First-principles data

crystal & space group & case & theory & remark & ionization energy [eV] \\
\hline
MgZrN$_{2}$(100) & Pnma & thickness t = 9.6 Å & HSE06 hybrid DFT & - & 4.75 \\
Pb$_{3}$S$_{2}$Se(010) & P2$_{1}$/m & thickness t = 9.0 Å & WC & doubtful: the cells may differ in a second way, such as a distortion that only some of them made, so their differences needn't come from the stated change & 4.47 \\
Ca$_{2}$MgO$_{3}$(001) & Immm & thickness t = 19.5 Å & DFT-LDA & - & 3.77 \\
Ag$_{2}$CdSiS$_{3}$Te(010) & Cm & thickness t = 15.7 Å & DFT (PBEsol) & - & 5.68 \\
Cd$_{3}$ZnS$_{2}$Te$_{2}$(11$\bar{2}$0) & P3m1 & thickness t = 8.5 Å & r2SCAN meta-GGA & - & 5.84 \\
Zn$_{4}$STe$_{3}$(100) & I$\bar{4}$2m & thickness t = 5.9 Å & r2SCAN meta-GGA & - & 5.73 \\
MgLa$_{2}$SnO$_{6}$(11$\bar{2}$0) & R$\bar{3}$ & thickness t = 8.5 Å & HSE06 hybrid DFT & - & 6.86 \\
Rb$_{2}$OsF$_{6}$(110) & Fm$\bar{3}$m & thickness t = 12.2 Å & HSE12 & doubtful: this k-mesh is coarse for a metal & 6.32 \\